Computed values

Within r2SCAN+rVV10, Sc2Te3 in P21/m, #11 is found to have an E_form of -1.41 eV atom⁻¹.
Within r2SCAN meta-GGA, Ti6Co2AuC6 in Cmme is found to have an E_form of -0.71 eV atom⁻¹.
Mn2CuLuO4 in P-3m1, #164 was studied in r2SCAN+U, where its E_form equals -2.32 eV atom⁻¹.
Within r2SCAN meta-GGA, SrCa2Fe2O5Cl2 in I4/mmm is found to have an E_form of -2.53 eV atom⁻¹.
Within r2SCAN meta-GGA, Al2Au2FeLi in P-3m1, #164 is found to have an E_form of -0.35 eV atom⁻¹.
Within r2SCAN meta-GGA, Nb2La3Ge2 in Cmmm, #65 is found to have an E_form of -0.55 eV atom⁻¹.
Sn2Sb2O5 in P2/m, #10 was studied in r2SCAN+rVV10, where its E_form equals -1.52 eV atom⁻¹.
Within r2SCAN+rVV10, WRu2O7 in P21/c, #14 is found to have an E_form of -1.60 eV atom⁻¹.
Within r2SCAN meta-GGA, NbGe5 in Cmcm is found to have an E_form of 0.05 eV atom⁻¹.
Within r2SCAN meta-GGA, VTa2N5 in C2/m, #12 is found to have an E_form of -1.06 eV atom⁻¹.
Ge2TeO6 in P-31m was studied in r2SCAN meta-GGA, where its E_form equals -1.46 eV atom⁻¹.
Within r2SCAN+U, Cr2O3 in P321, #150 is found to have an E_form of -2.34 eV atom⁻¹. As measured, Cr2O3 (trigonal, R-3c) has a formation enthalpy of -1141 kJ/mol.
InCuGe2P4 in P-3m1, #164 was studied in r2SCAN+rVV10, where its E_form equals 0.12 eV atom⁻¹.
BaLaO2 in C2/m was studied in r2SCAN meta-GGA, where its E_form equals -2.90 eV atom⁻¹.
Within r2SCAN meta-GGA, Ge2Si in P-3m1, #164 is found to have an E_form of 0.01 eV atom⁻¹.
ZnRb5GeBr3 in P4/nmm, #129 was studied in r2SCAN meta-GGA, where its E_form equals -0.94 eV atom⁻¹.